DFT results

compound & space group & case & theory & result \\
\hline
MgSe & P63mc & temperature: 300, grain: 20 & Boltzmann equation in PET-MAD, on a structure that the potential relaxed and DFT didn't & directionally averaged lattice contribution to the thermal conductivity at 300 K (MLFF + BTE) 23.15 W/mK; lattice thermal conductivity along the most conductive direction at 300 K from the Boltzmann transport equation with a machine-learned potential 25.67 W/mK; smallest eigenvalue of κ_lat (ML potential, phonon BTE, T = 300 K) 21.89 W/mK; MLIP-based Boltzmann-transport lattice thermal conductivity anisotropy (highest/lowest direction) at 300 K 1.17; average lattice thermal conductivity without isotope scattering at 300 K from the Boltzmann transport equation with a machine-learned interatomic potential 25.35 W/mK; MLIP-predicted mean relative line width of the phonon modes at 300 K from the Peierls-Boltzmann equation 0.74 % \\
Y₂AlGe₂ & Immm, orthorhombic & - & DFT (r2SCAN) & calculated electronic band gap 0.0 eV \\
Sc4AlO3 & P63/mmc & - & DFT (r2SCAN) & hyperbolic bandwidth 0.00 eV; CIELAB chroma C*ab 13; lightness in CIE L*a*b* colour space 84; CIELAB a* -1; CIELAB b* 13; plasma energy (minimum over polarisation directions) 2.72 eV \\
Cs₂CuNbTe₄ & Fddd, orthorhombic & - & DFT (r2SCAN) & shear modulus of elasticity 6 GPa; modulus of elasticity in tension 15 GPa \\
SrTa2Si4O14 & Amm2 & - & HSEsol & volume 14 Å³ per atom \\
Sr₂Ag₂Hg₂Nb₃O₁₀ (010) surface & Cmmm, orthorhombic & - & r²SCAN+rVV10 & work function φ 4.2 eV \\
Tl₂Ba₂Bi₂Mg₁₁F₃₄ & P1̄, triclinic & - & DFT (r2SCAN) & volume 13 Å³ per atom \\
sulvanite-type copper tantalum telluride & - & temperature: 300 & r²SCAN+rVV10 & highest principal lattice thermal conductivity (LTC) at 300 K from an r2SCAN phonon BTE calculation 5.06 W/mK; direction-averaged phonon thermal conductivity of the isotopically pure crystal at 300 K from the Boltzmann transport equation with r2SCAN 5.13 W/mK; r2SCAN BTE 4ph share of heat-carrying phonon scattering at T = 300 K 8.3 %; r2SCAN BTE mean free path Λ50 at 50% thermal conductivity accumulation at 300 K 85.4 nm; lattice thermal conductivity κa at 300 K from r2SCAN BTE calculations 5.06 W/mK; lattice contribution to the thermal conductivity along b at 300 K (Boltzmann transport, r2SCAN meta-GGA) 5.06 W/mK \\
Ti₄VC₅ & I4/m, tetragonal & - & DFT (r2SCAN) & crystal density 5.10 g/cm3; ΔE vs. competing phases 12 meV/atom; energy of cohesion 7.03 eV atom⁻¹; N(EF) 0.26 per eV per atom \\
Cu₂HgSiTe₄ & I4̄, tetragonal & - & DFT (r2SCAN) & net magnetic moment μ 0.0 μ_B/atom \\
LaAlF₆ & R3̄m, rhombohedral & - & hybrid DFT (HSE06) & calculated electronic band gap 8.7 eV \\
LaSb2Te5 & P4/nmm & - & optB86b-vdW & ΔEf -0.5 eV atom⁻¹ \\
MnCrNbO₆ & P312, trigonal & - & hybrid DFT (HSE06) & calculated lowest direct bandgap 2.66 eV \\
TiV₂Mo₆ (101̄0) surface & P3̄1m, trigonal & - & DFT (r2SCAN) & surface formation energy 2.9 J/m2 \\
Ca3AlSb3 & Pnma & - & r²SCAN+rVV10 & lattice thermal conductivity κa at 300 K from r2SCAN BTE calculations 1.76 W/mK; lattice contribution to the thermal conductivity along b at 300 K (Boltzmann transport, r2SCAN meta-GGA) 2.79 W/mK; κph ∥ c (300 K, BTE, r2SCAN) 1.17 W/mK; r2SCAN BTE mean free path Λ50 at 50% thermal conductivity accumulation at 300 K 28.9 nm; direction-averaged phonon thermal conductivity of the isotopically pure crystal at 300 K from the Boltzmann transport equation with r2SCAN 1.92 W/mK; r2SCAN BTE 4ph share of heat-carrying phonon scattering at T = 300 K 5.2 % \\
Mg2ReC2 & Pnma & (011) surface & DFT (r2SCAN) & work function φ 3.4 eV \\
VTcN₄H₄ & Pm, monoclinic & - & r²SCAN+rVV10 & ΔEf -0.4 eV atom⁻¹ \\
Rb₁₀Ag₃O₄ & R3̄m, rhombohedral & - & r²SCAN+rVV10 & ΔEf -0.7 eV atom⁻¹ \\
CdIn & Pm-3m & wavelength: 633, thickness: 10 & DFT-PBEsol & spectrally averaged (400–700 nm) volume-normalised absorption of a small nanosphere in water 2.8 μm² per μm³; spectrally averaged (700–1350 nm) volume-normalised absorption of a small nanosphere in water 0.6 μm² per μm³; mean imaginary relative permittivity ε″ due to interband transitions in the 800–2500 nm range 59.5 \\
TaOsAs (210) surface & Pnma, orthorhombic & - & r²SCAN+rVV10 & surface formation energy 1.6 J/m2 \\
NaAgSb₂ & P2₁2₁2₁, orthorhombic & - & Boltzmann equation in r²SCAN & ratio of coherence conductivity κc to total lattice thermal conductivity κL at 300 K (BTE with the r2SCAN functional) 20.79 %; max-to-min anisotropy ratio of the phonon thermal conductivity at 300 K from r²SCAN BTE calculations 1.28; lattice thermal conductivity along the least conductive direction at 300 K (BTE, r2SCAN) 0.55 W/mK; average phonon linewidth-to-frequency ratio at 300 K from the Boltzmann transport equation with r2SCAN 5.42 %; κl,avg (300 K, phonon BTE, r2SCAN) 0.65 W/mK \\
Ga₆TeSe₄S₄ & Pmmn, orthorhombic & - & evGW0 from r²SCAN & smallest direct gap from eigenvalue self-consistent GW0 2.37 eV \\
Ag₅Zn₃Al₃ & P3m1, trigonal & - & DFT (r2SCAN) & ΔEf 0.0 eV atom⁻¹ \\
CaWN₂ & P2₁/m, monoclinic & - & DFT (r2SCAN) & volume 12 Å³ per atom \\